First-principles data

scalar-relativistic r²SCAN predicts that a free pair of neutral beryllium and magnesium atoms (pair energy minus the sum of the isolated-atom energies, lowest state found) (remark: not checked against measurements) has an interaction energy (0.6 Å apart) of 101.5 eV, an interaction energy (0.7 Å apart) of 62.32 eV, an interaction energy (0.8 Å apart) of 40.48 eV, an interaction energy (0.9 Å apart) of 27.84 eV, an interaction energy (1 Å apart) of 20.16 eV and an interaction energy (1.1 Å apart) of 15.17 eV.
rev-vdW-DF2 predicts that loss of one I atom from adsorbed SiCl3I to the surface, forming SiCl3* and I*, on Si-terminated NbSi2(10-12) (remark: this method missed its lab check) has an activation barrier from the adsorbed reactant of 0.21 eV and an energy of the transition state relative to the gas-phase reactant of -0.35 eV.
optB88-vdW//rev-vdW-DF2 gives Sc(C2H5)Cl2 adsorbed on Al/Sc-terminated Al3Sc(111) (remark: the same calculation in rev-vdW-DF2 missed its lab check) a formation energy (against Sc(s), CH4(g), HCl(g) and H2(g)) of -4.28 eV.
detailed balance with unit sticking on r²SCAN+rVV10//rev-vdW-DF2 gives MeCpH adsorbed on Pt(111) (MeCpH: 1-methylcyclopentadiene) (remark: the same calculation in rev-vdW-DF2 missed its lab check on binding energies) a log10 of the desorption rate constant in s⁻¹ (200 °C) of -11.1, a log10 of the desorption rate constant in s⁻¹ (300 °C) of -5.8 and a log10 of the desorption rate constant in s⁻¹ (400 °C) of -2.1.
ωB97M-V//ωB97X-D3(BJ) predicts that the gas-phase dissociation InMe2(dmp)⁺ → InMe2 + dmp⁺ (rearranged) (dmp: 3-dimethylaminopropyl) (remark: not checked against measurements) has a dissociation energy at 0 K of 1.18 eV.
r²SCAN-D4//ωB97X-D3(BJ) gives the gas-phase ion-pair process e⁻ + AsO2(OH) → AsO2⁺ + OH⁻ + e⁻ (remark: not checked against measurements) a thermochemical threshold energy at 0 K of 12.23 eV.
HSE06 + Boltzmann transport with a constant mean free path predicts that BaTaSe3 (P6_3/mmc, hexagonal) (relaxed using the r2SCAN functional) (remark: the same calculation in r2SCAN missed its lab check; without dispersion, so weakly bound layers or chains may lie too far apart; so anisotropic that a polycrystal's value can lie far from the mean) has an ordinary weak-field Hall coefficient at 295 K (negative if electron-like) (field along a) of -10.2 ×10⁻¹⁰ m³/C, an ordinary weak-field Hall coefficient at 295 K (negative if electron-like) (field along c) of -104 ×10⁻¹⁰ m³/C and an ordinary weak-field Hall coefficient at 295 K (negative if electron-like) (averaged over directions) of -41.4 ×10⁻¹⁰ m³/C.
PBEsol ΔSCF on r²SCAN+rVV10 geometries gives an O atom (in C6H14O3V; bonded to V; accepting an H bond from O) of the adsorbed product of the step O-H* + VO(OiPr)3 → O-VO(OiPr)2* + iPrOH on α-cristobalite SiO2(101) with 4.9 single silanols per nm² (coverage 0.61 per nm²) (remark: not checked against measurements; the product may have lower forms) a core-level O 1s binding-energy shift (relative to O bonded to V in gaseous VO(OiPr)3) of 0.39 eV.